First-principles data

Sc3FeGa3Sn2 in #189, (10-10) facet, 6.0 Å film | DFT-LDA | E_vac − EF 3.96 eV
BaPt2As2 in #139, neutral Ba vacancy, 25-atom cell, from the pure elements | BEEF-vdW (remark: doubtful: it includes the strain energy of another functional's geometry) | formation energy E_f 3.77 eV
In2CuAu3Sn3 in P3m1 | vdW-DF-C09 | density of states N(E) averaged over approximately EF ± 0.4 eV 0.353 states/eV per atom
Li2Ni13Au5 in #1, close pair | PET-OMat-S (machine-learned potential) | energy change ΔE on forming the pair from isolated defects 0.039 eV
MgNb2S4 in #58, (100) facet, 5.7 Å film | r²SCAN | VBM depth below vacuum 4.17 eV
RuB, thin film exposing the (10-10) face, about 12 Å thick, with P for the outermost B | GGA-PBEsol | average distance from each atom to its closest neighbor 2.152 Å | out-of-plane distance between the outermost atoms 12.27 Å | nearest-neighbour separation between a substitutional atom and the host film 2.388 Å
Ti4Rh3Co in P4/mmm, Zr substituting for Ti (13-fold site), 1 in 16 | GGA-PBEsol (remark: doubtful) | total spin moment ms of the cell 2.923 Bohr magnetons
Hf2Te3 in R-3, neutral Hf vacancy (7-fold site), 30-atom cell | r2SCAN+D3(BJ) | density of states N(E) averaged over approximately EF ± 0.4 eV 0.381 states/eV per atom